Q: What does a mean-field microkinetic model on r²SCAN+rVV10//rev-vdW-DF2 (worse than guessing on published processes) give for AB-type thermal ALD of Ir on Ir(111) (A = Ir(EtCp)(CO)2, B = CH3OH) (doses: 10 Pa for 2 s then 100 Pa for 10 s, with 5 s purges) (remark: this model missed its lab check; the precursor already loosens a ligand as it lands; the model has no sink for the precursor's carbon, so any that stays limits growth; no growth of Ir, with solid C favoured; that may be false, as this functional puts deposition too far uphill; may be a numerical spike)?
A: The net growth per cycle of iridium at a deposition temperature of 400 °C is 0.00 atoms/nm².